We ran HSE06 on FeSeS (P213) and found that its V/N is 15 Å³ per atom.